Computed values

formula	space group	functional	remark	calculated band gap [eV]
Al4NSb3	I-42m	LDA	doubtful: the gap is so narrow that the bands may be crossed or inverted	0.1